{"compound": "N2TaW", "space_group": "Pmm2", "system": "neutral tantalum antisite on the tungsten site (Ta(W)), 32-atom host supercell, chemical potentials taken from the elemental phases", "method": "DFT-PBE", "remark": "doubtful: it includes the strain energy of another functional's geometry", "E_form [eV]": -2.15}
{"compound": "Al5GaN6", "space_group": "Cm", "system": "neutral vacant nitrogen site (Va(N)) (site 6 of 6), 36-atom host supercell, chemical potentials taken from the elemental phases", "method": "DFT-PBE", "E_form [eV]": 5.18}